First-principles data

formula & space group & theory & calculated electronic band gap [eV] \\
\hline
Cs2AgAsI6 & Fm-3m & HSE06 & 0.86 \\